Computed values

Task: estimate the r2SCAN meta-GGA result for Pt on Hf's site at the I2 stacking fault on (0001) in Hf (P63/mmc).
Answer: d_min(Pt–X) at the site nearest the fault plane, X = any neighboring atom 2.935 angstrom, shortest bond length of Pt in the bulk-like region away from the fault 3.047 angstrom and relaxation volume far from the fault -10.6 Å3

Task: estimate the r2SCAN meta-GGA result for Pt substituting for Ti at the unstable stacking fault for 1/3[-12-10] slip on (10-10) in Ti (P6_3/mmc) (remark: this method probably overstates the magnetism).
Answer: d_min(Pt–X) at the site nearest the fault plane, X = any neighboring atom 2.517 angstrom and shortest bond length of Pt in the bulk-like region away from the fault 2.817 angstrom